RPBE gives magnesium on the Ni sublattice at the Σ3 (112)[1-10] symmetric tilt grain boundary in NiAl with the CsCl structure (with 1.24 solute atoms per square nanometre) (remark: not checked against measurements) a segregation energy from the same sort of site in bulk NiAl (negative if bound) (most stable site) of -0.43 eV.